Calculated properties

H<sub>2</sub>* → 2 H* on C<sub>2</sub>H<sub>5</sub>-precovered Ru(10-15) (5.9 C<sub>2</sub>H<sub>5</sub>/nm²), 1.35 nm² cell by harmonic transition-state theory on optB88-vdW//rev-vdW-DF2 (remark: the same calculation in rev-vdW-DF2 missed its lab check on clean surfaces' barriers; the barrier may be too high, as the path starts above the reactants' lowest state; counts from the reactant's rearranged layer; the top may be too high, as its layer is in a higher form than the reactant's; the search may have missed a lower arrangement of the layer) => log10 of the reactive sticking coefficient at 300 °C, neglecting site blocking by the layer -4.3